Compound  Functional  Remark  Result
amorphous Zr₂₁.₁Al₈Hf₅.₅O₆₅.₃  r2SCAN with HSE06's shift  a learned potential made the glass  theoretical Tauc gap energy ET 5.208 eV; refractive index at 633 nm 2.086
amorphous Al₁₇Si₁₁.₉Hf₇.₂O₆₃.₈  r2SCAN with HSE06's shift  a learned potential made the glass  theoretical Tauc gap energy ET 6.187 eV; refractive index at 633 nm 1.697
amorphous Hf₁₈.₁Ta₉.₇Nb₃.₄O₆₈.₈  r2SCAN with HSE06's shift  a learned potential made the glass  theoretical Tauc gap energy ET 4.564 eV; refractive index at 633 nm 2.110
amorphous Zr₂₆La₅.₅Hf₂.₇O₆₅.₈  r2SCAN with HSE06's shift  a learned potential made the glass  theoretical Tauc gap energy ET 5.145 eV; refractive index at 633 nm 2.163
amorphous AsSe (atomic ratio As:Se = 17:83)  r2SCAN with HSE06's shift  a learned potential made the glass; this method failed a lab check: Tauc gap, between like materials  theoretical Tauc gap energy ET 1.509 eV
amorphous Hf₂₁Zr₁₂.₃O₆₆.₇  r2SCAN with HSE06's shift  a learned potential made the glass  theoretical Tauc gap energy ET 5.212 eV; refractive index at 633 nm 2.135
amorphous Zr₂₂.₇Nb₆.₃La₄O₆₇.₁  r2SCAN with HSE06's shift  a learned potential made the glass  theoretical Tauc gap energy ET 4.625 eV; refractive index at 633 nm 2.184
amorphous GaS (atomic ratio Ga:S = 26:74)  r2SCAN with HSE06's shift  a learned potential made the glass; this method failed a lab check: Tauc gap, between like materials  theoretical Tauc gap energy ET 2.222 eV
amorphous GeSbSeS (atomic ratio Ge:Sb:Se:S = 6:9:6:79)  r2SCAN with HSE06's shift  a learned potential made the glass; this method failed a lab check: Tauc gap, between like materials  theoretical Tauc gap energy ET 1.992 eV
amorphous Hf₂₀.₂Al₁₃.₁Zr₂.₁O₆₄.₅  r2SCAN with HSE06's shift  a learned potential made the glass  theoretical Tauc gap energy ET 5.545 eV; refractive index at 633 nm 1.980
amorphous SnGeS (atomic ratio Sn:Ge:S = 12:35:53)  r2SCAN with HSE06's shift  a learned potential made the glass; this method failed a lab check: Tauc gap, between like materials  theoretical Tauc gap energy ET 1.178 eV
amorphous Al₃₅.₈Hf₃.₅O₆₀.₇  r2SCAN with HSE06's shift  a learned potential made the glass  theoretical Tauc gap energy ET 6.012 eV; refractive index at 633 nm 1.724
amorphous Si58B33Zn9 oxide  r2SCAN with HSE06's shift  a learned potential made the glass  theoretical Tauc gap energy ET 6.580 eV; refractive index at 633 nm 1.487
amorphous GeSbSeS (atomic ratio Ge:Sb:Se:S = 33:24:24:19)  r2SCAN with HSE06's shift  a learned potential made the glass; this method failed a lab check: Tauc gap, between like materials  theoretical Tauc gap energy ET 0.654 eV
amorphous Si₃₉.₄B₂.₁O₁₁.₇N₄₆.₈  r2SCAN with HSE06's shift  a learned potential made the glass  theoretical Tauc gap energy ET 4.571 eV; refractive index at 633 nm 1.951
amorphous GeSbTeSe (atomic ratio Ge:Sb:Te:Se = 15:25:31:29)  r2SCAN with HSE06's shift  a learned potential made the glass; this method failed a lab check: Tauc gap, between like materials  theoretical Tauc gap energy ET 0.840 eV
amorphous Si₂₈.₇Al₁₃.₅O₁₈.₅N₃₉.₃  r2SCAN with HSE06's shift  a learned potential made the glass  theoretical Tauc gap energy ET 4.734 eV; refractive index at 633 nm 1.895
amorphous Si₂₆.₄Y₄.₅Al₃.₈O₆₅.₃  r2SCAN with HSE06's shift  a learned potential made the glass  theoretical Tauc gap energy ET 6.627 eV; refractive index at 633 nm 1.561
amorphous Ta₂₆.₉Pb₃O₇₀.₁  r2SCAN with HSE06's shift  a learned potential made the glass  theoretical Tauc gap energy ET 4.495 eV; refractive index at 633 nm 2.096
amorphous Ge37In18Se45  r2SCAN with HSE06's shift  a learned potential made the glass; this method failed a lab check: Tauc gap, between like materials  theoretical Tauc gap energy ET 0.496 eV
amorphous In0.31Sn0.27Zn0.25W0.17O1.77  r2SCAN with HSE06's shift  a learned potential made the glass  theoretical Tauc gap energy ET 3.235 eV; refractive index at 633 nm 2.065
amorphous Ge₂₄.₇Ga₆.₁Ta₃O₆₆.₂  r2SCAN with HSE06's shift  a learned potential made the glass  theoretical Tauc gap energy ET 4.592 eV; refractive index at 633 nm 1.704
amorphous Si₂₉.₆Ti₂.₄Al₁.₇O₆₆.₄  r2SCAN with HSE06's shift  a learned potential made the glass  theoretical Tauc gap energy ET 4.923 eV; refractive index at 633 nm 1.505
amorphous Ge32S39Te29  r2SCAN with HSE06's shift  a learned potential made the glass; this method failed a lab check: Tauc gap, between like materials  theoretical Tauc gap energy ET 1.116 eV